Computed values

Q: What does detailed balance with unit sticking on rev-vdW-DF2 give for the CH3NH2 adsorbate on the Si termination of hexagonal MoSi2(10-11) (remark: this method missed its lab check on binding energies)?
A: The log10(k_des/s⁻¹) at 200 °C is 4.3, the log10(k_des/s⁻¹) at 300 °C is 6.5 and the log10(k_des/s⁻¹) at 400 °C is 8.0.